DFT results

| crystal | space group | system | method | remark | result | expt. |
|---|---|---|---|---|---|---|
| Ni adatom on Ni/Si-terminated δ-Ni2Si(001) | - | bulk-truncated surface, most stable termination | RPBE + transition-state theory with r2SCAN vibrations | the same calculation in r2SCAN missed its lab check on pure metals' adatoms; this ideal face wouldn't be stable in equilibrium | log10 of the defect diffusivity along [010] in cm²/s at 300 °C -6.9 | - |
| CH2CH2OH(a) → CH2CHOH(a) + H(a) on the Cu(111) facet | - | - | RPBE//rev-vdW-DF2 | - | activation barrier relative to the adsorbed reactant 0.97 eV | - |
| a regular As-As bond near the interface of Al2O3 on As-terminated In0.5Ga0.5As(001) | - | 1.2 Å into the In0.5Ga0.5As from interface 1, the upper As-terminated (001) face of In0.5Ga0.5As against Al2O3, total charge 0, reaction: among the atoms of As-As + HF, a step that breaks As-As, Al-O and F-H and forms As-As, As-H, Al-F and Al-F | DFT (r2SCAN) | one path at one site in one model; an end point may not be fully relaxed; not checked against measurements | ΔE_FS vs. neutral site + HF(g) -1.76 eV | - |
| β-silicon nitride | P6_3/m, no. 176 | bromine interstitial, ground-state configuration along the migration path | DFT (PBEsol) | not checked against measurements | relaxation volume in charge state +1 with the Fermi level at the valence band maximum 6.6 Å3; relaxation volume for q = +1, E_F at the CBM 8.7 Å3 | - |
| unsupported (101) nanosheet comprising 5 cationic layers of orthorhombic Pca21-Hf0.5Zr0.5O2 | - | [001] polar axis, Hf and Zr on alternating atomic planes, pristine surfaces | r2SCAN+rVV10 | not checked against measurements; includes the effect of the field from its faces' net charge; it may have no barrier to the lower form; only metastable | excess stress per surface in the direction of the 5.04 Å cell edge (positive values tensile) -2.66 N/m; excess stress per surface transverse to the 5.04 Å cell edge (positive values tensile) 2.40 N/m; unsigned excess shear stress τ per film face along the cell's 5.04 Å side 0.09 N/m | - |
| H-ended Ge(111), one H bonded to each top-layer Ge atom | - | reaction Ge-H* + HfCl4 → Ge-HfCl3* + HCl (ligand exchange on a hydrogen-ended surface), 1.25 nm² supercell | transition-state theory on r2SCAN+rVV10 | not checked against measurements | log k (base 10, s⁻¹) referenced to the adsorbed state, T = 300 °C -2.4; log k (base 10, s⁻¹) referenced to the adsorbed state, T = 400 °C -0.1 | - |
| breaking of the Si-N bond of the SiN_x model cluster Si(NHSiH3)2F-NHSiH3 by the H3PO4/H3O⁺ pair in water | - | extra explicit H2O: 3, etchant: 1 mol/L, preassociated, mechanism: associative, path: alternative to lowest found | ωB97M-V/C-PCM//B3LYP-D4 | this method missed its lab check; ωB97M-V's Si-N barriers are far below those from measured etch rates | largest free energy barrier at 25 °C measured from the reactants or any preceding minimum 37.0 kJ/mol | - |
| vacuum-separated ZrO2 (101) slab containing 8 cation layers and constructed from the monoclinic structure (space group P21/c) | - | zero adsorbate coverage | PBEsol on r2SCAN+rVV10 geometries | not checked against measurements | surface energy per unit area (mean of both faces) 1.61 J/m2; energy with respect to the bulk monoclinic (P21/c) phase 521.4 meV per cation; absolute value of the vacuum-level discontinuity across the film 0.01 eV | - |
| C | Fd-3m | Bi on C's site at the intrinsic stacking fault on (111), charge +1 | PBEsol on rescaled r2SCAN geometries (VASP) | not checked against measurements | E_seg at the site nearest the fault plane, negative for binding -0.868 eV | - |
| MgCu2 | Fd-3m, no. 227 | - | RPBE | - | unit-cell edge length a 7.1284 Å | a = 7.034 Å (C15) |
| CCC(C)CCHC(C)O adsorbed on the Ru(10-11) surface | - | - | RPBE//rev-vdW-DF2 | the same calculation in rev-vdW-DF2 missed its lab check | energy of formation from CH4(g), H2O(g) and H2(g) 12.42 eV | - |
| a-Al2O3 slab with 7.2 surface OH per nm² | - | reaction O-H* + Hf(NMe2)4 → O-Hf(NMe2)3* + HNMe2 (Hf(NMe2)4 = tetrakis(dimethylamido)hafnium) at a full inhibitor layer of ethanol (bound by EtOH + OH* → C2H5O* + H2O; 5.4 per nm²), surface cell area 1.11 nm², p = 10 Pa | transition-state theory on ωB97M-V//r2SCAN+rVV10 | not checked against measurements; a surface atom is drawn up, over an unknown barrier; from a constrained structure, not a true saddle; one patch of a glass that a learned potential made; the slab has a lower form; the top may be a constrained point on the way into the layer; with estimated vibrations | log10(r_net / s⁻¹) per site at 150 °C, competing reactions neglected -10.3; log10(r_net / s⁻¹) per site at 250 °C, competing reactions neglected -9.4; log10(r_net / s⁻¹) per site at 350 °C, competing reactions neglected -8.7 | - |
| F-terminated α-cristobalite SiO2(101) (4.9 F nm⁻²) | - | etch step (*O)2SiF2 + HCl(g) → (*O)SiClF2 + *OH (HCl breaking the Si-O back bond; once the site has reacted with 1 HF), cell area 1.63 nm² | r2SCAN+rVV10 | - | Si-Cl distance at the transition state (a bond that the reaction forms) 2.42 Å; O-H distance at the transition state (a bond that the reaction forms) 1.15 Å; scissile Cl–H bond length in the transition structure 1.60 Å; scissile Si–O bond length in the transition structure 1.77 Å; lower-bound value of the transition structure's imaginary frequency 429 cm⁻¹ | - |
| the gas-phase dissociation BMe2(OH) → BMe(OH) + CH3 | - | - | r2SCAN-D4//ωB97X-D3(BJ) | not checked against measurements | dissociation energy at 0 K 4.07 eV | - |
| an adlayer of chd on Rh(111) | - | 1.57 nm² cell, chd: 1,3-cyclohexadiene | rev-vdW-DF2 | - | work function for an areal density of 0.6 adsorbates per nm² 4.75 eV; mean Bader charge per adsorbate at 0.6 per nm² -0.08 e; work function for an areal density of 1.3 adsorbates per nm² 4.29 eV; mean Bader charge per adsorbate at 1.3 per nm² -0.14 e; work function for an areal density of 1.9 adsorbates per nm² 3.98 eV; mean Bader charge per adsorbate at 1.9 per nm² -0.20 e | - |
| amorphous In-Ga-Zn oxide (In:Ga:Zn = 5:1:3) | - | O atom (bonded to 2 In and 2 Zn; 3.99 Å from the defect) at an O vacancy (charge +2; the missing O was bonded to 3 In; nearest metals In at 2.3 Å, In at 2.6 Å, In at 2.6 Å, Zn at 2.9 Å and In at 2.9 Å) | HSE06 on r2SCAN geometries | such values missed their lab check; a learned potential made the glass | ¹⁷O QCC (C_Q) 2.85 MHz | - |
| Ruddlesden-Popper Sr2ZrO4 | - | (001) film at +2% biaxial strain, space group P42/ncm, the ideal Ruddlesden-Popper cell's axes a ≤ b | DFT (PBEsol) | not checked against measurements | lattice parameter along the a axis 4.222 Å; lattice constant b 4.222 Å; c-axis lattice constant 12.218 Å; formula unit volume V_fu 108.91 Å3; average bond angle at anions shared by neighboring octahedra 169.7 degrees | - |
| ilmenite-type NdAlO3 | - | stress-free | DFT (LDA) | not checked against measurements; the ilmenite-type cell's phonons weren't tested | ΔE vs. perovskite 1479.4 meV per formula unit | - |
| polar orthorhombic Hf0.5Zr0.5O2 whose cation sites are 3.12% Ga and 3.12% Sc, with 1.56% of the O sites vacant to compensate | - | fully relaxed, one Hf15Zr15GaScO63 SQS, lowest unconstrained polarization switching pathway found for 32 f.u. | DFT (LDA) | not checked against measurements | polarization reversal barrier 41.7 meV per formula unit | - |
| first intermediate in the aqueous cleavage of the Sn-O bond of Sn(OH)3-OSn(OH)3 (a cluster model of SnO2) by HF2⁻ with NH4⁺ | - | 3 further explicit waters, etchant at 1 mol/L, its parts already together, a path on which the metal first binds the new group; at this point: with the bond whole and a new group other than water on the metal | B3LYP-D4/C-PCM | - | Sn–O(leaving group) distance 2.105 Å; length of the new Sn-F bond 2.008 Å; ∠(new bond, bond to LG) 88 degrees | - |
| carbon at the Σ13 (510)[001] symmetric tilt boundary of body-centered cubic Mo | - | solute concentration at the boundary of 1 atom/0.76 nm² | DFT (PBEsol) | only its sign in r2SCAN was checked against measurements | Δ(2γ_int) per solute atom in the Rice-Wang model, solute at its most stable site on either fracture surface (negative = embrittling) -0.11 eV | - |
| polar orthorhombic (Pca21) HfO2 with N on 3.12% of the anion sites and compensating vacancies on 1.56% of the O sites | - | (001) film at +2% biaxial strain, Hf32O61N2 cell, single domain, axis 1 the long one and 3 along the polarization as counted from fluorite | DFT (r2SCAN) | not checked against measurements | effective d33 of a film clamped by its substrate, along the film normal -4.48 pm/V | - |
| gaseous B(NH2)3 | - | name: triaminoborane | binary-encounter-Bethe (BEB) theory on Hartree-Fock orbitals with an ωB97M-V threshold | not checked against measurements | maximum total electron-impact ionization cross section 9.76 Å²; position of the maximum in the electron ionisation cross-section 78 eV | - |
| C in place of one Ti atom 0.6 Å below the Si/Ti-terminated C54-TiSi2(131) surface | - | axes a < b < c, C relaxes off the site | r2SCAN+rVV10 on rescaled rev-vdW-DF2 geometries | the same calculation in rev-vdW-DF2 missed its lab check on pure metals; metastable, as a structure with a displaced host atom lies lower | substitution energy of C for Ti (C referenced to gas-phase CH4 minus 2 H2, Ti to solid Ti) 5.18 eV; segregation energy relative to the equivalent site 4.6 Å below the surface (negative if this site is favored) -1.48 eV | - |
| oxygen vacancy (V_O) in amorphous indium gallium zinc oxide with In:Ga:Zn = 1:2:1 | - | number of atoms: 171, sample index: 1, Fermi level: CBM, reference: ½O2 | HSE06 (relaxed in HSE06) | a learned potential made the glass; not checked against measurements | defect formation energy at the lowest-energy site, q = +2 2.45 eV; defect formation energy at the lowest-energy site, q = 0 2.69 eV | - |
| amorphous Ga2O3 (a-Ga2O3) | - | O atom (bonded to 4 Ga at 1.91 to 2.23 Å), sample 2, generated by quenching, no defect introduced | r2SCAN with semicore states | such values missed their lab check; a learned potential made the glass | ¹⁷O QCC (C_Q) -2.10 MHz | - |
| cluster of 6 Ta atoms on a MoS2 monolayer | - | lowest-lying isomer found, unreacted with the support | HSE06+D3(BJ)//r2SCAN+rVV10 | the same calculation in r2SCAN+rVV10 missed its lab check; rests on an intact structure that is metastable against reacting with the surface; the program warned about an electronic state | −E_form per atom of the adsorbed cluster, relative to isolated adatoms (positive = stable) 2.68 eV; mean adsorption energy per atom relative to free atoms (positive = exothermic) 5.73 eV | - |
| organosilicate glass (SiCOH) with 25% of the bridging O atoms replaced by CH2 (Si32C16O48H32 supercell) | - | reaction Si-C + HCl → Si-Cl + H-C of one molecule with one Si-C bond, a single 1.87 Å bond, picked for its low TS energy, between the attacked Si (bound to 2 O, 2 C) and the leaving C (bound to 2 H, 2 Si, angles to the bond 109°, 110°, 111°) | r2SCAN+rVV10 | barely checked against measurements; the glass is a bond-switching model; probably about 0.2 eV too low, to judge by coupled cluster on molecules | relative TS energy ΔE_TS (w.r.t. the gas-phase reactant and guest-free glass) 1.18 eV; barrier to reaction from the molecule's energetically most favourable state beside the bond 1.70 eV | - |
| the aqueous oxidation of the Ge-Ge bond of GeH(OH)2-GeH3 (a cluster model of germanium) by H2O2 | - | 3 further explicit waters, etchant at 1 mol/L, multistep oxidation | r2SCAN-D4/SMD//B3LYP-D4 | this method missed its lab check; the change with temperature is unreliable; a lower path may exist; ωB97M-V's barriers for Ge and SiGe are far above those from measured etch rates | log10(k_Eyring/s⁻¹) per bond at 80 °C with 1 mol/L etchant -2.4 | - |
| wurtzite gallium(III) nitride | P6_3mc, no. 186 | substitutional indium impurity at the gallium site, direction-averaged, at a neutral defect density of 1e20 cm^-3 | PBEsol (partly with r2SCAN force constants) + T-matrix and Boltzmann transport | the same calculation in r2SCAN missed its lab check | κ_ph at T = 200 K 212 W/(m·K); κ_ph at T = 400 K 109 W/(m·K); κ_ph at T = 600 K 74.2 W/(m·K) | - |
| c-indium(III) oxide | - | substitutional rhodium impurity at the indium site, lowest-energy structure taken separately for each charge | DFT (r2SCAN) | not checked against measurements | P_min (q = 0), lowest principal value of the elastic dipole tensor P_ij (P > 0 for expansion) -7.2 eV; intermediate eigenvalue of the elastic dipole tensor in charge state 0 (positive for lattice expansion) -6.3 eV; largest eigenvalue of the defect force-dipole tensor at charge 0 (positive when the defect expands the lattice) -6.3 eV | - |
| nickel monosilicide | Pnma, no. 62 | fluorine interstitial migration, on the way F takes a site of Si and pushes that atom out, at the highest saddle for diffusion in three dimensions, F next to 2 Si and 2 Ni | DFT (r2SCAN) | - | partial charge on fluorine from Bader analysis -0.98 e; F Bader volume 8.7 Å3 | - |